Simulation summary

1. HfOS (F-43m): GGA-PBEsol calculated VBM–CBM gap 1.2 eV